Computed values

| Compound | Symmetry | Case | Method | Remark | Result |
|---|---|---|---|---|---|
| As dangling-bond defect (two As–Ga back bonds, one As–In) after H addition, in the interfacial region of Al2O3 on In0.5Ga0.5As(110) | - | 0.6 Å into the In0.5Ga0.5As from interface 1, the upper (110) face of In0.5Ga0.5As against Al2O3 | HSE06 hybrid DFT | one site in one model; one charge is only metastable; a lower structure may be missing; the carrier is trapped on other atoms nearby; this method missed its lab check | +1/0 CTL relative to the In0.5Ga0.5As VBM -0.06 eV |
| Cu | Fm-3m | Ni-H pair (Ni on Cu's site and interstitial H), 108-site supercell, 1.55 Å apart, sharing 3 host neighbours, H beside 3 Cu | r2SCAN meta-GGA | - | relaxation volume difference ΔΩ_rel (pair minus sum of isolated defects) 1.2 Å^3; greatest distance moved by a host atom 0.08 Å; net Bader charge of nickel 0.00 e; nearest Ni–Cu separation 2.46 Å; offset Δr(Ni) from the lattice site 0.09 Å; net Bader charge of hydrogen -0.27 e |
| (101)-oriented alpha-cristobalite SiO2 with 4.9 Q3 Si-OH surface sites per nm² | - | band of the O-H stretch of hydrogen-bonded OH bonded to Si (the higher in wavenumber of 2 such; one mode per cell) at the reacting site after the step O-SiMe3* + SiH2(NEt2)2 → O-SiH2(NEt2)* + SiMe3(NEt2) (earlier: SiMe3(NMe2) binds at O-H and loses NMe2 as HNMe2), 1.6 nm² cell | DFT (PBEsol) | the product may have lower forms | average length of the stretching bonds 0.997 Å |
| clean (110)-oriented RuAl surface | - | surface Ru atom (bonded to 6 Al and 4 Ru, and to Ru of the adsorbate; level with the adsorbate-free surface's top heavy atom) beside intact adsorbed RuCp2, coverage 1.00 per nm² | r²SCAN ΔSCF on r²SCAN+rVV10 geometries | its lab check passed, but had no case like this; partly dissociated, with a bond stretched by over 18%; its calibration, in a metal, may not carry over; at best metastable, as a reacted form is lower | Ru 3d5/2 binding energy (referenced to the Fermi level, calibrated to one measured line) 278.83 eV |
| zirconium mononitride (ZrN) | #225 | freestanding 2.98 nm thick membrane with (100) surface orientation, made, 13 atomic layers, 300 K, current along [011] | PBEsol on rescaled r²SCAN geometries | not checked against measurements | conductance per unit width in the ballistic limit 39.9 G₀/nm; area-normalized ballistic conductance 1.05 ×10¹⁵ S/m²; specific ballistic conductance (G/A) divided by its bulk value 0.913; (σ/τ)/(σ/τ)_bulk at equal constant τ 0.841 |
| monoclinic hafnia | - | W–Si defect pair (W_Hf–Si_Hf), net spin 1 μB at charge +3 and 0 μB at charge +2 | HISS | the same atoms are lower as another defect; the host also self-traps holes; such values missed their lab check | vertical hole photoionization energy of the defect in charge state +3 2.18 eV |
| amorphous In-Ga oxide (In:Ga = 1:5) | - | O atom (bonded to 3 Ga; 2.52 Å from the defect) at interstitial H (charge +1; as a hydroxyl; nearest metals Ga at 2.3 Å, In at 2.4 Å, Ga at 2.5 Å, In at 2.7 Å and Ga at 2.8 Å) | r2SCAN meta-GGA | such values missed their lab check; a learned potential made the glass | ¹⁷O quadrupolar coupling constant C_Q 4.53 MHz; asymmetry parameter of the nuclear quadrupole interaction 0.67 |
| bare a-Al2O3 surface | - | Zn atom (bonded to 2 C, and to O and Al of the surface) of intact adsorbed ZnEt2, coverage 0.90 per nm² | PBEsol ΔSCF on r²SCAN+rVV10 geometries | its lab check passed, but had no case like this; one small patch, and a learned potential made the glass; its calibration, in a metal, may not carry over; at best metastable, as a reacted form is lower; a bond of the surface opens | E_B(Zn 2p3/2) (adsorbate-free surface E_vac = 0, calibrated to one experimental line) 1027.38 eV |
| non-crystalline In2O3 | - | O atom (bonded to 3 In; 3.07 Å from the defect) at an O vacancy (charge +2; the missing O was bonded to 3 In; nearest metals In at 2.3 Å, In at 2.4 Å, In at 3.3 Å, In at 3.4 Å and In at 4.0 Å) | HSE06 on r²SCAN geometries | such values missed their lab check; a learned potential made the glass; includes a lasting rearrangement of the glass | ¹⁷O quadrupolar coupling constant C_Q 4.43 MHz |
| InGaZnO4:Ta (R3m, 11.1% substitution on the Ga site, [Ta] = 1.4×10²¹ cm⁻³) | - | crystal with Ga and Zn in separate layers, periodic array of neutral dopants, at the undoped r2SCAN lattice, site symmetry m, no spin-orbit coupling | TASK on r²SCAN geometries | the same calculation in HSE06 missed its lab check; another form is close in energy, and other methods may prefer it | calculated shift in band-gap energy when the undoped host is given as many electrons, balanced by a uniform positive background charge -0.064 eV; increase in the absorption threshold energy on adding the same number of electrons to the undoped host in jellium 1.755 eV; optical mass m_opt with the donors replaced by host atoms and jellium at the same free-electron count 0.624 m_e; Drude plasma frequency of the pristine host with the same electron concentration and a uniform compensating background 2.45 eV |
| β-gallium(III) oxide | #12 | Li incorporated on the Ga sublattice (Li_Ga), charge +1, spin 3/2, on the Ga site with 4 O at a mean 1.84 Å, about Cs symmetry, nucleus: Ga with 6 O at 1.93 to 2.06 Å, 4.39 Å from the atom with the most spin, mean of 2 alike | r²SCAN on HSE06 geometries | the ground state is unsure | local spin population from Voronoi analysis -0.007 electrons |
| O vacancy with 2 added H atoms near the monoclinic HfO2(001)/amorphous SiO2 interface | - | 0.7 Å into the monoclinic HfO2 from interface 1 | TASK | one site in one model; a metastable level in HSE06; the passivant doesn't stay bonded at the defect; its depth differs with its charge; the same calculation in HSE06 missed its lab check | defect level (+3/+2) measured from the valence band edge of monoclinic HfO2 1.01 eV |